compound, space group, theory, remark, formation energy [eV per atom]
AuAsS, Cm, MS2, doubtful: it includes the strain energy of another functional's geometry, 0.16